low-density non-crystalline InGaZnO4 (mass density 5.53 g/cm³), In atom (bonded to 6 O; 3.90 Å from the defect) at an O vacancy (charge +2; the missing O was bonded to 2 Ga and 3 Zn; nearest metals Zn at 2.1 Å, Ga at 2.2 Å, Zn at 2.4 Å, Zn at 2.4 Å and Ga at 2.8 Å)
functional: r²SCAN
remark: not checked against measurements; a learned potential made the glass; includes a lasting rearrangement of the glass; without the cell's charged background, about 0.2 eV higher per unit of positive charge; with the core hole its sign may differ
initial-state In 1s binding-energy shift (relative to its element's mean in the defect-free film): 0.20 eV
initial-state In 1s binding-energy shift (relative to the same atom without the defect): 0.01 eV